At the DFT-r2SCAN level, Na2Np2HfS6 (space group C2/m, monoclinic) shows an electron effective mass m_e* along the b direction of 0.34 m0, an electron mass parallel to the a-axis of 0.42 m0 and an electron effective mass perpendicular to the ab plane of 1.4 m0. According to r2SCAN+U, CuCr3(PO4)4 (space group Pm) has an opposite-spin valence band edge below the VBM of 0.54 eV and a width of the fully spin-polarized energy window above the CBM of 1.46 eV. At the DFT-r2SCAN level, CaZr4Ru5 (space group P4/mmm, tetragonal) shows a Zr–Ru nearest-neighbor distance of 2.70 Å and a Ca–Ru nearest-neighbor distance of 3.06 Å. At the DFT-r2SCAN level, Ti6InSn (space group Amm2, orthorhombic) shows a plasma frequency ω_p of 2.05 eV, a root-mean-square Fermi velocity of 1.79 ×10⁵ m/s, a bulk resistivity × electron mean free path of 22.8 ×10⁻¹⁶ Ω m², a lowest free-carrier plasma energy of 1.55 eV, an ω_p,max of 2.50 eV and a resistivity–mean free path product along the best axis of 15.3 ×10⁻¹⁶ Ω m². At the r2SCAN+U level, Ba8Mn8O21 (space group Pm, monoclinic) shows a DOS effective mass m_d* of the conduction band of 8.4 m0, a N_c at 300 K of 6.2e+20 per cm³, an E(next same-spin CB) − E(lowest CB) of 0.03 eV, a hole effective mass m_p* of 5.2 m0, a hole DOS mass m_dh of 6.2 m0 and an effective density of states for holes at T = 300 K of 3.8e+20 per cm³. At the DFT-r2SCAN level, NaGaOSe (space group Pmc21) shows a formation energy per atom of -1.5 eV atom⁻¹. At the r2SCAN+rVV10 level, Ni3PdSe8 (space group C2/m, monoclinic) shows an atomic volume of 20 Å³ per atom. At the DFT-r2SCAN level, SrFeRhAs2 (space group I-4m2, tetragonal) shows a Fe–As nearest-neighbor distance of 2.43 Å, a Rh–As nearest-neighbor distance of 2.43 Å and a Sr–As nearest-neighbor distance of 3.34 Å.